Crystal; Space group; System; Functional; Remark; Surface energy referenced to the bulk and molecular H2 [J m-2]
2H-Si(10-10) surface; -; 10.0 Å slab, dangling bonds saturated with H; GGA-PBE; -; 0.142
SiGe; C2/c; (001) surface, 7.2 Å film, hydrogen-capped; DFT-LDA; doubtful: it includes the strain energy of another functional's geometry; -0.055
ordered Ge0.75Sn0.25(10-10) surface; P-3m1; 3.6 Å slab, dangling bonds saturated with H; GGA-PBEsol; -; 0.308
R8 Ge(10-10) surface; R-3; 6.4 Å slab, dangling bonds saturated with H; GGA-PBEsol; -; 0.407
2H-CSi(10-10) surface; P63mc; 10.7 Å slab, dangling bonds saturated with H; GGA-PBE; -; -0.059
hexagonal diamond (C); -; (10-10) surface plane, 17.4 Å slab, dangling bonds saturated with H; GGA-PBE; -; -0.733
GeSi5(11-20) surface; P3m1; 5.8 Å slab, dangling bonds saturated with H; GGA-PBEsol; -; 0.191
zincblende CSn(110) surface; -; 5.4 Å slab, dangling bonds saturated with H; SevenNet-0 (machine-learned potential); -; -0.099
SnSi5; I-4m2; (100) surface, 7.9 Å film, hydrogen-capped; DFT-LDA; doubtful: it includes the strain energy of another functional's geometry; 0.055
SnSi3; Pmma; (100) surface, 4.0 Å film, hydrogen-capped; PET-OMAD-S (machine-learned potential); -; 0.180
Ge3Si2Sn(010) surface; Imm2; 6.1 Å slab, dangling bonds saturated with H; DFT-LDA; doubtful: it includes the strain energy of another functional's geometry; 0.085
SnGe; F-43m; (110) surface, 4.4 Å film, hydrogen-capped; GGA-PBE; -; 0.367